Calculated properties

## interstitial-type Si defect near the boundary of a SiO₂ layer on Si₃N₄, 1.8 Å into the amorphous SiO2 from interface 1, bonded to 1 N + 2 O + 1 Si at charge +2, bonded to 2 O + 2 Si at charge 0, Fermi level at the VBM of amorphous Si3N4, against Si
r2SCAN results
remark: one site in one model; includes a wider rearrangement of the stack; the defect moves or rebonds away from this site; not checked against measurements
formation energy (charge 0): 1.95 eV

## gaseous Hf(SMe)4, name: tetrakis(methanethiolato)hafnium
binary-encounter-Bethe (BEB) theory on G0W0 levels//ωB97X-D3(BJ) results
remark: not checked against measurements
peak total electron-impact ionization cross section: 34.1 Å²
electron energy at the peak of the ionization cross section: 64 eV

## amorphous In-Zn-O with In:Zn = 5:1, O atom (bonded to 4 In; 3.50 Å from the defect) at an O vacancy (charge +2; the missing O was bonded to 4 In; nearest metals In at 1.8 Å, In at 2.4 Å, In at 2.9 Å, In at 3.0 Å and Zn at 3.2 Å)
r2SCAN results
remark: such values missed their lab check; a learned potential made the glass
quadrupole coupling C_Q of ¹⁷O: -1.77 MHz
field-gradient asymmetry η: 0.74

## amorphous InGaZnO₄ (a-InGaZnO₄), O atom (neighbours Ga at 1.87 Å (which has 5 O), In at 1.99 Å (5 O), In at 2.17 Å (6 O); 2.56 Å from the defect) at an O vacancy (charge +2; the missing O was bonded to 2 In and 2 Ga; nearest metals In at 2.2 Å, Ga at 2.3 Å, Ga at 2.4 Å, In at 2.7 Å and Ga at 3.3 Å), smeared by 1 eV, energy axis anchored to the peak position measured for ZnO
r2SCAN with a full core hole results
remark: such values missed their lab check; a learned potential made the glass
onset of the O K-edge absorption (where the cross-section reaches 0.25 Mb): 530.88 eV
centroid of the O K-edge absorption (over 528 to 548 eV): 538.56 eV
peak energy of the O K-edge absorption (1st of 3 peaks): 534.5 eV
peak energy of the O K-edge absorption (2nd of 3 peaks): 537.6 eV
peak energy of the O K-edge absorption (3rd of 3 peaks): 540.4 eV

## clean (111) surface of platinum, C atom (in CH3; bonded to 3 H, and to Pt of the surface; one of 2 alike) of reacted AlMe3 (split into CH3Al (on Pt) and 2 × CH3 (on Pt)), θ = 0.94 nm⁻²
PBEsol ΔSCF on r2SCAN+rVV10 geometries results
remark: not checked against measurements; other products may be lower
core-level C 1s binding-energy shift (relative to C bonded to 3 H and Al in gaseous AlMe3, after adding the adsorbate-free surface's work function): -0.69 eV

## hydrogen interstitial (H_i) in a-Al-Sn-Zn-O with Al:Sn:Zn = 1:2:4, averaged over sites
HSE06 results
remark: a learned potential made the glass; not checked against measurements; leaves out levels buried in the valence band, so may be too shallow; some of its traps are shallow in r2SCAN, and may ionise in a larger cell
filled Kohn-Sham defect level relative to the conduction band minimum (charge -1, as a hydroxyl beside two trapped electrons): -1.33 eV

## Mo on the Ti site at the (131) twin boundary in C54 TiSi₂, substituted atom: Ti, distance to boundary plane: 2.6 Å, area per solute: 0.73 nm², axis convention: a < b < c
r2SCAN results
remark: not checked against measurements
segregation energy from a substitutional site in bulk TiSi2 (negative if bound): 0.29 eV

## amorphous In-Ga-O with In:Ga = 1:5, In atom (neighbours O at 2.07, 2.09, 2.10, 2.11 and 2.33 Å; nearest metal Ga at 2.99 Å; 2.66 Å from the defect) at interstitial H (charge +1; as a hydroxyl; nearest metals Ga at 2.3 Å, In at 2.4 Å, Ga at 2.5 Å, In at 2.7 Å and Ga at 2.8 Å)
LAK on r2SCAN geometries results
remark: such values missed their lab check, which had only other elements; a learned potential made the glass
quadrupole coupling C_Q of ¹¹⁵In: 217 MHz
field-gradient asymmetry η: 0.32